DFT results

DFT (r2SCAN) gives LiZnVO4 (Cmcm, No. 63) a net magnetic moment μ of 0.00 μB/atom.